Computed values

r²SCAN predicts that In<sub>3</sub>Ga<sub>5</sub>P<sub>8</sub> (space group P3m1) has a lowest zone-center optical phonon frequency (negative if imaginary) of 33.10 cm⁻¹, a directionally averaged lattice thermal conductivity κ<sub>L</sub> at 300 K of 33.70 W/(m·K), a κ<sub>ph</sub>(300 K) perpendicular to the c axis of 38.83 W/(m·K), a c-axis lattice thermal conductivity at 300 K of 23.44 W/(m·K) and a Tr(κ<sub>L</sub>)/3 at 300 K with zero isotopic mass variance of 34.64 W/(m·K).

r²SCAN predicts that Ag<sub>2</sub>B<sub>2</sub>SeTe<sub>3</sub> (space group C2) (+3% biaxial strain in the (001) plane, other dimensions held) has a lowest zone-center optical phonon frequency (negative if imaginary) of 28.55 cm⁻¹, a mean electronic dielectric constant ε<sub>∞</sub> of 9.731 and a zero-frequency electronic refractive index (directional average) of 3.119.

r²SCAN predicts that YC6 (space group R-3m) has a mean atomic volume of 10.2 A^3/atom.

r²SCAN gives SnGeSe<sub>4</sub> (space group Cmmm) an E<sub>form</sub> of -0.06 eV/atom.